Computed values

Task: estimate the HSE06-D3(BJ) on r²SCAN+rVV10 geometries result for a bilayer of H-MoSTe (S-Mo-Te from the bottom) on WSe2 midway between AbA BcB and AbA CaC stacking (sites lettered from the bottom, anions in capitals, strained to a common lattice) (remark: not checked against measurements).
Answer: potential step (top vacuum minus bottom vacuum) 1514.2 mV

Q: What does optB86b-vdW give for a 2 QL α-In2Se3 film (AbBcA BaCcB from bottom to top, four-coordinate sides on the outside) (under a vertical pressure of 2 GPa, sites lettered from the bottom, anions in capitals) (remark: not checked against measurements; a layer's own planes slip at some shifts, so it may keep its form only by symmetry)?
A: The potential step (top vacuum minus bottom vacuum) is 48.7 mV, the wavenumber of the rigid-layer shear mode is 18.0 1/cm, the layer-breathing phonon frequency with the layers treated as rigid is 31.4 1/cm and the change in average atomic-site electrostatic potential from the bottom layer to the top layer is 49.0 mV.